Computed values

Sc$_{2}$Pd$_{2}$Ge$_{3}$(110) (Cmcm), 7.8 Å film
functional: MVS
work function: 3.53 eV

Au$_{2}$In(101) (I4/mcm), 13.6 Å film
functional: DFT (LDA)
work function: 4.76 eV

Sc$_{3}$PTe(010) (P2$_{1}$/m), 3.9 Å film
functional: r2SCAN+SOC
work function: 3.28 eV

Ti$_{5}$O$_{2}$, (001)-oriented film, about 8 Å thick, with V for the outermost Ti
functional: DFT (r2SCAN)
work function: 3.27 eV

Hf$_{3}$Si, (111)-oriented film, about 7 Å thick, with Nb for the outermost Hf
functional: hybrid DFT (HSE06)
work function: 4.49 eV

Mo$_{2}$PtC(10-10) (P-3m1), 7.5 Å film
functional: DFT (r2SCAN)
work function: 4.26 eV

TaNb$_{2}$Mo$_{3}$(010) (Cmmm), 4.6 Å film
functional: DFT (PBEsol)
work function: 4.64 eV

VPd$_{2}$Cu(110) (P4/mmm), 3.8 Å film
functional: PBEsol+SOC
work function: 4.69 eV

Y$_{4}$AuAl$_{3}$(110) (P4/mmm), 10.1 Å film
functional: DFT (PBEsol)
work function: 3.47 eV

Hf$_{3}$Zr$_{2}$Ti$_{2}$N$_{7}$(100) (C2/m), 9.8 Å film
functional: DFT (PBEsol)
work function: 2.87 eV

AgCu4 (I4/mmm), (110) surface, 3.8 Å film
functional: DFT (PBEsol)
work function: 4.79 eV

Sc2Pt4AlGe (Amm2), (010) surface, 7.0 Å film
functional: DFT (PBEsol)
work function: 3.96 eV

CaZn$_{2}$GaSi(100) (I-4m2), 8.0 Å film
functional: DFT (LDA)
work function: 4.15 eV

Pt$_{8}$Ni(001) (I4/mmm), 7.7 Å film
functional: r2SCAN+rVV10
work function: 5.66 eV

Hf$_{2}$CrN$_{3}$(001) (I4/mmm), 19.7 Å film
functional: HSEsol
remark: doubtful: this k-mesh is coarse for a metal
work function: 1.71 eV

CaIr$_{2}$GaSi(100) (P4/nmm), 4.1 Å film
functional: hybrid DFT (HSE06)
work function: 3.81 eV

Ag$_{3}$Cu(100) (P4/nmm), 8.5 Å film
functional: DFT (r2SCAN)
work function: 4.23 eV

TiRh$_{8}$, (110)-oriented film, about 11 Å thick ({100} on the underlying cubic axes), with Pd for the outermost Rh
functional: hybrid DFT (HSE06)
work function: 4.64 eV

CaIn$_{2}$SnBi$_{2}$(110) (Pmc2$_{1}$), 12.7 Å film
functional: HISS
work function: 3.28 eV

Zr2RhAu6 (C2/m), (001) surface, 12.5 Å film
functional: r2SCAN+rVV10
work function: 4.82 eV

Pd$_{5}$Au$_{7}$, (100)-oriented film, about 13 Å thick ({10-12} on the underlying hexagonal axes), with Ni for the outermost Au
functional: HISS
work function: 4.89 eV

ScPdCu(100) (Cmcm), 4.2 Å film
functional: DFT (r2SCAN)
work function: 4.10 eV

Ta$_{2}$MoGa$_{2}$(100) (P4/mbm), 6.7 Å film
functional: DFT (PBEsol)
work function: 4.54 eV

Ta$_{2}$AlO$_{6}$(100) (P4$_{2}$/mnm), 7.0 Å film
functional: r2SCAN+rVV10
work function: 4.05 eV